Calculated properties

## Ga3Sb2P5 [R3m]
HSE03 results
calculated smallest direct gap: 0.708 eV

## niobium oxide (Nb2O5) [Pmm2], biaxial ε∥ = -0.8%, (010) plane
GGA-PBEsol results
longest O–X distance (X = first-shell neighbor): 2.128 Å
strain along the (010) plane normal: 0.518 %